First-principles data

A P-for-S substitution in zincblende ZnS (F-43m, no. 216) (spin-polarized, total moment 0 μB at charge state +3 and 1 μB at charge state +2) was studied in DD-r²SCAN (remark: it has rearranged away from the named sites; one charge is never the lowest (negative U); such values missed their lab check), where its Franck–Condon relaxation energy in charge state +2 after a vertical transition from charge state +3 equals 2.40 eV. Within HISS, Mg on Si's site next to a vacancy of O in alpha-quartz SiO2 (P3221) (net spin 0 μB at charge +2 and 1 μB at charge +1, in a metastable form at charge +1) (remark: it has rearranged away from the named sites; a lower electronic state was found; an unsure charge correction; such values missed their lab check) is found to have a Franck–Condon relaxation energy in charge state +2 after a vertical transition from charge state +1 of 4.46 eV and a Franck–Condon relaxation energy in charge state +1 after a vertical transition from charge state +2 of 5.20 eV. Within DD-r²SCAN, a vanadium-for-Ti substitution in anatase TiO$_2$ (I4$_1$/amd, no. 141) (spin-polarized, total moment 1 μB at charge state 0 and 2 μB at charge state -1) (remark: such values missed their lab check) is found to have a Franck–Condon relaxation energy in charge state 0 after a vertical transition from charge state -1 of 0.95 eV, a Huang–Rhys factor for lattice relaxation after the charge-state change -1 → 0, evaluated in charge state 0 of 16, a ħΩ (charge 0, 0/-1 configuration coordinate) of 53 meV, a Franck–Condon relaxation energy in charge state -1 after a vertical transition from charge state 0 of 0.98 eV, a Huang–Rhys factor for lattice relaxation after the charge-state change 0 → -1, evaluated in charge state -1 of 16 and a ħΩ (charge -1, 0/-1 configuration coordinate) of 53 meV. Al on Si's site next to interstitial F in 4H-SiC (P63mc) (on the hexagonal site of Si, net spin 0 μB at charge 0 and 1 μB at charge -1, in a metastable form at charge 0) was studied in r2SCAN (remark: a lower electronic state was found; one charge is never the lowest (negative U); from an extrapolated curve; such values missed their lab check), where its Franck–Condon relaxation energy in charge state -1 after a vertical transition from charge state 0 equals 3.85 eV. Within HSE06, a pair made of the H interstitial and an Al-for-Zr substitution in ordered Hf$_{0.5}$Zr$_{0.5}$O$_2$ (Pc, no. 7) (spin-polarized, total moment 0 μB at charge state 0 and 1 μB at charge state -1) (remark: one charge is never the lowest (negative U); such values missed their lab check) is found to have a Franck–Condon relaxation energy in charge state 0 after a vertical transition from charge state -1 of 1.09 eV, a Huang–Rhys factor for lattice relaxation after the charge-state change -1 → 0, evaluated in charge state 0 of 26, a ħΩ (charge 0, 0/-1 configuration coordinate) of 36 meV and a ħΩ (charge -1, 0/-1 configuration coordinate) of 33 meV. Within DD-r²SCAN, C on Al's site in wurtzite AlN (P63mc) (net spin 0 μB at charge +1 and 1 μB at charge 0) (remark: such values missed their lab check) is found to have a Franck–Condon relaxation energy in charge state +1 after a vertical transition from charge state 0 of 1.35 eV. A pair made of a N vacancy and a Hf-for-Si substitution in beta-Si$_3$N$_4$ (N site, CN = 3 (Si), d$_{avg}$ = 1.73 Å, M = 1 μB (q = +2), 0 μB (q = +1)) was studied in r2SCAN (remark: one charge is never the lowest (negative U); one charge would lose its carrier to a band; from an extrapolated curve; such values missed their lab check), where its Franck–Condon relaxation energy in charge state +2 after a vertical transition from charge state +1 equals 1.08 eV. Within HISS, a pair made of the Cu interstitial and a Sc-for-Hf substitution in m-HfO$_2$ (spin-polarized, total moment 1 μB at charge state +1 and 0 μB at charge state 0) (remark: such values missed their lab check) is found to have a Franck–Condon relaxation energy in charge state +1 after a vertical transition from charge state 0 of 1.81 eV, a Huang–Rhys factor for lattice relaxation after the charge-state change 0 → +1, evaluated in charge state +1 of 67, a ħΩ (charge +1, +1/0 configuration coordinate) of 24 meV, a Franck–Condon relaxation energy in charge state 0 after a vertical transition from charge state +1 of 1.51 eV, a Huang–Rhys factor for lattice relaxation after the charge-state change +1 → 0, evaluated in charge state 0 of 64 and a ħΩ (charge 0, +1/0 configuration coordinate) of 20 meV. An Ag-for-Ge substitution in rutile GeO$_2$ (P4$_2$/mnm, no. 136) (spin-polarized, total moment 1 μB at charge state 0 and 2 μB at charge state -1) was studied in HSE06 (remark: such values missed their lab check), where its Franck–Condon relaxation energy in charge state 0 after a vertical transition from charge state -1 equals 0.88 eV, its Huang–Rhys factor for lattice relaxation after the charge-state change -1 → 0, evaluated in charge state 0 equals 12, its ħΩ (charge 0, 0/-1 configuration coordinate) equals 64 meV, its Franck–Condon relaxation energy in charge state -1 after a vertical transition from charge state 0 equals 0.97 eV, its Huang–Rhys factor for lattice relaxation after the charge-state change 0 → -1, evaluated in charge state -1 equals 14 and its ħΩ (charge -1, 0/-1 configuration coordinate) equals 65 meV. Within HISS, a pair made of a Ga vacancy and a P-for-N substitution in alpha-GaN (spin-polarized, total moment 1 μB at charge state 0 and 0 μB at charge state -1) (remark: the same atoms are lower as another defect; it has rearranged away from the named sites; such values missed their lab check) is found to have a Franck–Condon relaxation energy in charge state 0 after a vertical transition from charge state -1 of 2.27 eV and a Franck–Condon relaxation energy in charge state -1 after a vertical transition from charge state 0 of 1.14 eV. A Na-for-In substitution in c-In$_2$O$_3$ (In site, CN = 6 (O), d$_{avg}$ = 2.19 Å, M = 1 μB (q = +1), 0 μB (q = 0)) was studied in r2SCAN (remark: the same atoms are lower as another defect; from an extrapolated curve; such values missed their lab check), where its Franck–Condon relaxation energy in charge state +1 after a vertical transition from charge state 0 equals 0.88 eV and its Huang–Rhys factor for lattice relaxation after the charge-state change 0 → +1, evaluated in charge state +1 equals 27. A pair made of the O interstitial and the H interstitial in zincblende Si$_{0.5}$Ge$_{0.5}$ (F-43m, no. 216) (alloy with ordered site occupancy, spin-only moment 0 μ_B at charge state +1, 1 μ_B at charge state 0, higher-energy metastable configuration at charge state 0) was studied in HISS (remark: one charge is never the lowest (negative U); one charge would lose its carrier to a band; depends on the cell's size; such values missed their lab check), where its Franck–Condon relaxation energy in charge state +1 after a vertical transition from charge state 0 equals 0.02 eV, its Huang–Rhys factor for lattice relaxation after the charge-state change 0 → +1, evaluated in charge state +1 equals 1.0, its ħΩ (charge +1, +1/0 configuration coordinate) equals 19 meV, its Franck–Condon relaxation energy in charge state 0 after a vertical transition from charge state +1 equals 0.01 eV, its Huang–Rhys factor for lattice relaxation after the charge-state change +1 → 0, evaluated in charge state 0 equals 0.88 and its ħΩ (charge 0, +1/0 configuration coordinate) equals 15 meV. A pair made of interstitial Si and a substitutional Ge dopant in diamond cubic Si (M$_{tot}$ = 1 μ_B at q = +1, M$_{tot}$ = 0 μ_B at q = 0, metastable state at q = +1) was studied in DD-r²SCAN (remark: it has rearranged away from the named sites; one charge is never the lowest (negative U); such values missed their lab check), where its Franck–Condon relaxation energy in charge state +1 after a vertical transition from charge state 0 equals 0.26 eV and its Franck–Condon relaxation energy in charge state 0 after a vertical transition from charge state +1 equals 0.32 eV. Zr on Ga's site next to a vacancy of O in beta-Ga2O3 (C2/m) (on the Ga site with 6 O neighbours at a mean 2.00 Å and the O site with 3 Ga neighbours at a mean 1.87 Å, net spin 0 μB at charge +1 and 1 μB at charge 0) was studied in r2SCAN (remark: the pair isn't bound at some charges; one charge would lose its carrier to a band; from an extrapolated curve; such values missed their lab check), where its Franck–Condon relaxation energy in charge state 0 after a vertical transition from charge state +1 equals 1.30 eV and its Huang–Rhys factor for lattice relaxation after the charge-state change +1 → 0, evaluated in charge state 0 equals 44. Within HSE06, a C-for-O substitution in sapphire (Al$_2$O$_3$) (M$_{tot}$ = 1 μ_B at q = -1, M$_{tot}$ = 0 μ_B at q = -2, metastable state at q = -2) (remark: such values missed their lab check) is found to have a Franck–Condon relaxation energy in charge state -1 after a vertical transition from charge state -2 of 1.32 eV, a Huang–Rhys factor for lattice relaxation after the charge-state change -2 → -1, evaluated in charge state -1 of 17, a ħΩ (charge -1, -1/-2 configuration coordinate) of 69 meV, a Franck–Condon relaxation energy in charge state -2 after a vertical transition from charge state -1 of 1.31 eV, a Huang–Rhys factor for lattice relaxation after the charge-state change -1 → -2, evaluated in charge state -2 of 17 and a ħΩ (charge -2, -1/-2 configuration coordinate) of 69 meV.